| Compound | Symmetry | Case | Functional | Remark | Result |
|---|---|---|---|---|---|
| InAl2AsSb2 | Cm | - | OFR2 | - | hole effective mass (harmonic mean over directions) 0.151 m₀ |
| triclinic C10H4Cl5NO2S | P-1 | under uniaxial strain of -1% in the [001] direction | r2SCAN+D3(BJ) | without LO-TO splitting | highest-frequency Γ mode without LO–TO splitting 3205 cm^-1 |
| monoclinic BiTaTe4 | C2/m | - | r2SCAN+D3(BJ) | doubtful: the result may have an error that comes from the set-up or the analysis | first-shell ⟨d⟩ at the Te site 2.881 angstrom |
| guanajuatite (bismuth selenide) | - | under uniaxial strain of +0.75% in the [010] direction | r2SCAN | - | maximum distance from Se to its first-shell neighbors 3.217 angstrom; average strain perpendicular to the loading direction -0.215 % |
| Al7P4Sb3 | R3m | - | r2SCAN | - | atomic volume 24.1 Å3/atom |
| anti-Ruddlesden–Popper Ca4As2O | I4/mmm | +1.5% biaxial strain in the (100) plane | GLLB-SC | - | hole effective mass (harmonic mean over directions) 0.419 m₀ |
| MnFe5Tl4 | P4/mmm | - | HSE06 | doubtful: the cell isn't fully relaxed | E_form 0.46 eV atom⁻¹ |
| trigonal lithium hexafluorohafnate (Li2HfF6) | P-31m | pressure: 3 GPa | HSE06 | - | calculated min. direct gap 10.11 eV |
| cubic potassium tantalate (KTaO3) | Pm-3m | (110) plane strained biaxially by -2% | LDA | doubtful | hole effective mass (harmonic mean over directions) 1.387 m₀ |
| monoclinic Ca3Bi3As2PS3 | Cm | - | HSE06 | - | mean Bi-site bond distance (CN = 6) 2.963 angstrom |
| tetragonal NiSbO4 | I41md | constrained to the NiPO4 lattice | PBEsol+DMFT | - | maximum dynamically screened moment of a d shell in the paramagnetic state 0.685 μ_B; largest unscreened (instantaneous) d-shell local moment 1.327 μ_B; quasiparticle mass renormalization 2.782 |
| triclinic C20H8F2Mn2O8S2 | P-1 | - | r2SCAN | doubtful | electron band mass 7.24 m₀ |